Computed values

Si on C's site near the interface of nitrided SiO2 on the polar faces of 4H-SiC, 3.1 Å into the 4H-SiC from interface 2, the C face, (000-1), of 4H-SiC against nitrided SiO2, at a site bonded to 4 Si, Fermi level at the VBM of 4H-SiC, against Si and graphite / DFT-HSE06 (remark: one site in one model; not checked against measurements) / formation energy of the 0 charge state: 3.32 eV / formation energy of the -1 charge state: 6.34 eV / formation energy of the -2 charge state: 8.78 eV